1. anatase titanium(IV) oxide, zinc-on-titanium substitution (Zn$_{Ti}$), net spin 1 μB at charge +1 and 0 μB at charge 0: DD-r²SCAN (remark: the same atoms are lower as another defect; from an extrapolated curve; such barriers missed their lab check, and real ones can be far lower) Marcus activation energy for electron capture by the defect in charge state +1 0.37 eV
2. alpha-gallium mononitride, beryllium-vacancy pair (Be$_{Ga}$–V$_{Ga}$), net spin 2 μB at charge 0 and 3 μB at charge -1: HISS (remark: the same atoms are lower as another defect; may be a broken-symmetry spin state; the spin is unsure; the carrier's state changes on the way, so the curve is extrapolated; the carrier changes its orbital on the way; such barriers missed their lab check, and real ones can be far lower) Marcus activation energy for electron capture by the defect in charge state 0 1.14 eV